First-principles data

We ran r2SCAN on Ti3NiN in Cmcm (on the lattice of Zr3NiN) and found that its minimum optical phonon frequency ω_min at the Γ point (imaginary modes negative) is 81.21 cm-1.